DFT results

## Mg₃HgO₄ [No. 65], ε_biax = -2.25% in the (100) plane
PBE results
first-shell O bond distance (max.): 2.406 Å
ε_⊥ (normal to the (100) plane): 1.956 %